Computed values

r²SCAN gives a Si dangling bond (backed by two O and one Si) with added CH3 near the interface of SiO2 on Si(110) (1.4 Å into the amorphous SiO2 from interface 1) (remark: one site in one model; this method missed its lab check) a bond length C-H (q = 0) of 1.089 Å, a harmonic ν(C-H) at charge state 0 of 3106 cm^-1, an anharmonic C-H stretch wavenumber, charge state 0 of 2990 cm^-1, a harmonic C–deuterium stretch wavenumber, q = 0 of 2280 cm^-1 and a ν_anh(C-D), charge 0 of 2218 cm^-1.